Crystal & Case & Method & Remark & Thermodynamic transition level ε(+2/+1) referenced to the valence band maximum of monoclinic HfO$_{2}$ [eV] \\
\hline
O vacancy near the interface of monoclinic HfO$_{2}$(001) on amorphous SiO$_{2}$ & 2.0 Å into the a-SiO$_{2}$ from interface 1 & DFT-r2SCAN & one site in one model; a metastable level in HSE06; the same calculation in HSE06 missed its lab check & 3.43 \\